Simulation summary

monoclinic HgPu(PO4)2 [C2/m, No. 12] was studied in DFT-r2SCAN, where its nearest neighbours (P–O) equals 1.53 Å, its nearest neighbours (Hg–O) equals 2.01 Å and its nearest neighbours (Pu–O) equals 2.20 Å.
monoclinic Li4BeCl6 [Cc, No. 9] was studied in DFT-r2SCAN, where its nearest neighbours (Be–Cl) equals 2.01 Å and its nearest neighbours (Li–Cl) equals 2.38 Å.
Pb2MgWO6 [Fm-3m] was studied in DFT-r2SCAN, where its nearest neighbours (W–O) equals 1.92 Å, its nearest neighbours (Mg–O) equals 2.07 Å and its nearest neighbours (Pb–O) equals 2.82 Å.
Within DFT-r2SCAN, cubic K2TlNpO6 [Fm-3m, No. 225] is found to have a nearest neighbours (Np–O) of 2.01 Å, a nearest neighbours (Tl–O) of 2.24 Å and a nearest neighbours (K–O) of 3.01 Å.
Pr2NF3 [C2/m] was studied in DFT-r2SCAN, where its nearest neighbours (Pr–N) equals 2.35 Å and its nearest neighbours (Pr–F) equals 2.41 Å.
Within DFT-r2SCAN, ZrTi4Ir [C2/m] is found to have a nearest neighbours (Ti–Ir) of 2.58 Å, a nearest neighbours (Ti–Ti) of 2.71 Å and a nearest neighbours (Zr–Ir) of 2.78 Å.
Within DFT-r2SCAN, tetragonal CrRh9Ir2 [P4/mmm, No. 123] is found to have a nearest neighbours (Cr–Rh) of 2.68 Å, a nearest neighbours (Rh–Rh) of 2.68 Å and a nearest neighbours (Rh–Ir) of 2.69 Å.
tetragonal Tl5Se2Br [I4/mcm, No. 140] was studied in r2SCAN+rVV10, where its nearest neighbours (Tl–Se) equals 3.04 Å and its nearest neighbours (Tl–Br) equals 3.23 Å.
orthorhombic Sc4GaS2 [Cmcm, No. 63] was studied in DFT-r2SCAN, where its nearest neighbours (Sc–S) equals 2.52 Å and its nearest neighbours (Sc–Ga) equals 2.77 Å.
Within r2SCAN+rVV10, monoclinic Sr4SiAt4 [C2/m, No. 12] is found to have a nearest neighbours (Sr–Si) of 3.03 Å and a nearest neighbours (Sr–At) of 3.43 Å.
Within r2SCAN+U, rhombohedral Na2CaVCl6 [R3, No. 146] is found to have a nearest neighbours (V–Cl) of 2.53 Å, a nearest neighbours (Ca–Cl) of 2.70 Å and a nearest neighbours (Na–Cl) of 2.72 Å.
orthorhombic Ni5Pd [Pmmn, No. 59] was studied in DFT-r2SCAN, where its nearest neighbours (Ni–Ni) equals 2.44 Å and its nearest neighbours (Ni–Pd) equals 2.53 Å.
Within r2SCAN+rVV10, triclinic ReTe2 [P-1, No. 2] is found to have a nearest neighbours (Re–Te) of 2.60 Å.
Within DFT-r2SCAN, monoclinic Sr2Pd2Ga3 [C2/m, No. 12] is found to have a nearest neighbours (Ga–Ga) of 2.49 Å, a nearest neighbours (Pd–Ga) of 2.55 Å and a nearest neighbours (Sr–Pd) of 3.16 Å.
C14H12N2O6 [P21/c] was studied in r2SCAN+rVV10, where its nearest neighbours (C–H) equals 1.08 Å, its nearest neighbours (O–N) equals 1.23 Å, its nearest neighbours (C–O) equals 1.35 Å and its nearest neighbours (C–C) equals 1.38 Å.
Ba3Al2Bi4 [C2/c] was studied in r2SCAN+rVV10, where its nearest neighbours (Al–Bi) equals 2.78 Å and its nearest neighbours (Ba–Bi) equals 3.49 Å.
Within DFT-r2SCAN, rhombohedral BiCd2PaO6 [R3, No. 146] is found to have a nearest neighbours (Pa–O) of 2.19 Å, a nearest neighbours (Cd–O) of 2.22 Å and a nearest neighbours (Bi–O) of 2.35 Å.
orthorhombic La6MgIn5 [Cmmm, No. 65] was studied in DFT-r2SCAN, where its nearest neighbours (La–In) equals 3.36 Å and its nearest neighbours (La–Mg) equals 3.45 Å.
trigonal V3Br7Cl [P3m1, No. 156] was studied in r2SCAN+U+rVV10, where its nearest neighbours (V–Cl) equals 2.51 Å and its nearest neighbours (V–Br) equals 2.54 Å.
triclinic Hf2ON2 [P1, No. 1] was studied in DFT-r2SCAN, where its nearest neighbours (Hf–N) equals 2.06 Å and its nearest neighbours (Hf–O) equals 2.11 Å.
Within r2SCAN+rVV10, monoclinic C12H16O2 [P21/c, No. 14] is found to have a nearest neighbours (C–H) of 1.09 Å and a nearest neighbours (C–O) of 1.22 Å.
Within DFT-r2SCAN, PrNi4B [P6/mmm] is found to have a nearest neighbours (Ni–B) of 2.04 Å, a nearest neighbours (Ni–Ni) of 2.50 Å and a nearest neighbours (Pr–Ni) of 2.90 Å.
Within r2SCAN+U, monoclinic RbMnHP3O10 [C2, No. 5] is found to have a nearest neighbours (H–O) of 1.20 Å, a nearest neighbours (P–O) of 1.49 Å, a nearest neighbours (Mn–O) of 1.92 Å and a nearest neighbours (Rb–O) of 2.98 Å.
Within DFT-r2SCAN, CaYCuGa [F-43m] is found to have a nearest neighbours (Ca–Ga) of 3.07 Å and a nearest neighbours (Y–Cu) of 3.07 Å.